Task: estimate the DFT-HSE06 result for F on O's site next to Ga on Al's site in α-Al2O3 (space group R-3c) (in its lowest form at each charge) (remark: not checked against measurements).
Answer: change in formation energy at a hydrostatic volume change of -1.5% (charge -1, Fermi level at the valence band top) 343 meV, change in formation energy at a hydrostatic volume change of +1.5% (charge -1, Fermi level at the valence band top) -346 meV, change in formation energy at -2% biaxial strain in the (001) plane (charge -1, Fermi level at the valence band top) 693 meV, change in formation energy at +2% biaxial strain in the (001) plane (charge -1, Fermi level at the valence band top) -1020 meV, change in formation energy at -1% strain under uniaxial stress along [100] in the most favourable orientation (charge -1, Fermi level at the valence band top) 122 meV and change in formation energy at +1% strain under uniaxial stress along [100] in the most favourable orientation (charge -1, Fermi level at the valence band top) -194 meV

Task: estimate the DFT-HSE06 result for Mg on Hf's site next to Si on Hf's site in HfZrO4 (space group Pc) (an ordered alloy, in its lowest form at each charge) (remark: not checked against measurements).
Answer: change in formation energy at a hydrostatic volume change of -1.5% (charge -2, Fermi level at the valence band top) 142 meV, change in formation energy at a hydrostatic volume change of +1.5% (charge -2, Fermi level at the valence band top) -147 meV, change in formation energy at -2% biaxial strain in the (001) plane (charge -2, Fermi level at the valence band top) 202 meV, change in formation energy at +2% biaxial strain in the (001) plane (charge -2, Fermi level at the valence band top) -363 meV, change in formation energy at -1% strain under uniaxial stress along [100] (charge -2, Fermi level at the valence band top) 22 meV and change in formation energy at +1% strain under uniaxial stress along [100] (charge -2, Fermi level at the valence band top) -43 meV